First-principles data

r2SCAN+rVV10 run on zirconium(IV) sulfide (ZrS₂) [R3̄m, No. 166] finished: ratio of bulk modulus to shear modulus = 1.73, longitudinal elastic wave velocity (v_l) = 4.19 km s⁻¹, transverse sound velocity = 2.40 km s⁻¹, average sound speed v_avg = 2.66 km s⁻¹, Debye temperature (Θ_D) = 278 K, minimum lattice contribution to the thermal conductivity = 0.62 W m⁻¹ K⁻¹
r2SCAN+U run on Ni₂P₃O₁₀ [P2₁/m, No. 11] finished: ratio of bulk modulus to shear modulus = 1.88, longitudinal elastic wave velocity (v_l) = 6.95 km s⁻¹, transverse sound velocity = 3.87 km s⁻¹, average sound speed v_avg = 4.31 km s⁻¹, Debye temperature (Θ_D) = 572 K, minimum lattice contribution to the thermal conductivity = 1.6 W m⁻¹ K⁻¹